DFT results

With MACE-MPA-0 (machine-learned potential), we obtain for ordered Hf0.5Ti0.5Nb2MnP2 (space group Pm, monoclinic) a polycrystalline transverse sound velocity of 3.141 km/s and an elastic Debye temperature θD of 426.8 K.
Calculations on In3AsP2 (space group Cc, monoclinic) with DFT (PBEsol) yield a polycrystalline transverse sound velocity of 2.446 km/s and an elastic Debye temperature θD of 273.4 K.
With DFT (r2SCAN), we obtain for ordered Ba0.5Sr0.5Zr0.5Ti0.5O3 (space group F-43m, cubic) a polycrystalline transverse sound velocity of 4.285 km/s and an elastic Debye temperature θD of 596.4 K.
With GFN1-xTB (tight binding), we obtain for ordered Ga0.5Al0.5As0.5P0.5 (space group I212121, orthorhombic) a polycrystalline transverse sound velocity of 2.993 km/s and an elastic Debye temperature θD of 353.2 K.
Calculations on Sc2AlIn3N6 (space group Cm, monoclinic) with DFT (PBEsol) yield a polycrystalline transverse sound velocity of 3.150 km/s and an elastic Debye temperature θD of 435.9 K.
With MACE-MPA-0 (machine-learned potential), we obtain for ordered TiPtSi0.75Ge0.25 (space group P-43m, cubic) a polycrystalline transverse sound velocity of 2.599 km/s and an elastic Debye temperature θD of 335.8 K.
Calculations on ordered MgZnSn0.5Si0.5O4 (space group Imm2, orthorhombic) with rigid-ion Morse (force field) yield a polycrystalline transverse sound velocity of 3.217 km/s and an elastic Debye temperature θD of 489.4 K.
With DFT (PBE), we obtain for ordered Al0.75Ga0.25Sb (space group P-43m, cubic) a polycrystalline transverse sound velocity of 2.572 km/s and an elastic Debye temperature θD of 273.1 K.
With SevenNet-0 (machine-learned potential), we obtain for Hf2ZrSnO8 (space group Pmmm, orthorhombic) a polycrystalline transverse sound velocity of 3.392 km/s and an elastic Debye temperature θD of 481.9 K.
Calculations on CsPbBr2Cl (space group P4/mmm) with DFT (LDA) yield a polycrystalline transverse sound velocity of 1.427 km/s and an elastic Debye temperature θD of 142.9 K.
With PET-MAD-S 1.6 (machine-learned potential), we obtain for Y2ScGaAlN5 (space group Cm) a polycrystalline transverse sound velocity of 3.355 km/s and an elastic Debye temperature θD of 491.7 K.
Calculations on CoNiPt2 (space group I4/mmm) with EAM (force field) yield a polycrystalline transverse sound velocity of 1.919 km/s and an elastic Debye temperature θD of 275.9 K.
Calculations on Sn3Ge6Se2S4Te3 (space group Cm, monoclinic) with PET-OMAD-S (machine-learned potential) yield a polycrystalline transverse sound velocity of 1.926 km/s and an elastic Debye temperature θD of 222.3 K.
With SevenNet-0 (machine-learned potential), we obtain for YScGeSiO7 (space group P1, triclinic) a polycrystalline transverse sound velocity of 3.550 km/s and an elastic Debye temperature θD of 503.6 K.
With optB88-vdW, we obtain for ordered CdTe0.5Se0.5 (space group P-4m2, tetragonal) a polycrystalline transverse sound velocity of 1.521 km/s and an elastic Debye temperature θD of 158.7 K.
With PET-MAD-S 1.6 (machine-learned potential), we obtain for LaThW2B8 (space group Amm2) a polycrystalline transverse sound velocity of 4.165 km/s and an elastic Debye temperature θD of 607.8 K.
Calculations on ordered MgZnSi0.5Ge0.5O4 (space group Imm2, orthorhombic) with rigid-ion Morse (force field) yield a polycrystalline transverse sound velocity of 4.327 km/s and an elastic Debye temperature θD of 669.1 K.
With DFT (r2SCAN), we obtain for ordered In0.5Ga0.5AlO3 (space group R3, rhombohedral) a polycrystalline transverse sound velocity of 4.370 km/s and an elastic Debye temperature θD of 679.3 K.
With Stillinger-Weber (force field), we obtain for ordered Cd0.5Hg0.5S0.125Se0.125Te0.75 (space group Pmm2, orthorhombic) a polycrystalline transverse sound velocity of 1.619 km/s and an elastic Debye temperature θD of 170.4 K.
With DFT (PBE), we obtain for CsPbICl2 (space group P4/mmm, tetragonal) a polycrystalline transverse sound velocity of 1.435 km/s and an elastic Debye temperature θD of 136.0 K.
Calculations on ordered ScIn0.5Ga0.5O3 (space group R3, rhombohedral) with DFT (PBEsol) yield a polycrystalline transverse sound velocity of 3.774 km/s and an elastic Debye temperature θD of 560.4 K.
With PET-OMat-S (machine-learned potential), we obtain for PdPt2Ni3Ge2Si (space group Pm, monoclinic) a polycrystalline transverse sound velocity of 1.938 km/s and an elastic Debye temperature θD of 272.1 K.
Calculations on ordered In0.625Al0.375P0.375Sb0.625 (space group Pm, monoclinic) with SevenNet-l3i5 (machine-learned potential) yield a polycrystalline transverse sound velocity of 2.069 km/s and an elastic Debye temperature θD of 221.6 K.
With DFT (PBE), we obtain for Hf3ZrO8 (space group Immm) a polycrystalline transverse sound velocity of 3.516 km/s and an elastic Debye temperature θD of 499.5 K.
With MACE-MPA-0 (machine-learned potential), we obtain for GePb2SiC3Sn (space group Pmm2, orthorhombic) a polycrystalline transverse sound velocity of 2.138 km/s and an elastic Debye temperature θD of 269.1 K.
Calculations on Sn4S3O5 (space group P1, triclinic) with MACE-MPA-0+D3(BJ) (machine-learned potential) yield a polycrystalline transverse sound velocity of 2.273 km/s and an elastic Debye temperature θD of 304.0 K.
Calculations on Ga3AsP2O12 (space group C2, monoclinic) with DFT (PBEsol) yield a polycrystalline transverse sound velocity of 2.566 km/s and an elastic Debye temperature θD of 357.3 K.
With MACE-MPA-0 (machine-learned potential), we obtain for Cd2MgZn3O6 (space group Cm, monoclinic) a polycrystalline transverse sound velocity of 2.358 km/s and an elastic Debye temperature θD of 330.4 K.
Calculations on RuIr2NiAl4 (space group Pmmm, orthorhombic) with DFT (PBEsol) yield a polycrystalline transverse sound velocity of 3.419 km/s and an elastic Debye temperature θD of 482.5 K.
Calculations on Al3BP4 (space group P-43m) with DFT (PBEsol) yield a polycrystalline transverse sound velocity of 4.834 km/s and an elastic Debye temperature θD of 610.3 K.
With MACE-MPA-0 (machine-learned potential), we obtain for ordered Zr0.25Hf0.25Ti0.5N (space group C2/m, monoclinic) a polycrystalline transverse sound velocity of 4.048 km/s and an elastic Debye temperature θD of 607.2 K.
With MACE-MPA-0+D3(BJ) (machine-learned potential), we obtain for Zn2HfGeO6 (space group R3) a polycrystalline transverse sound velocity of 3.462 km/s and an elastic Debye temperature θD of 522.2 K.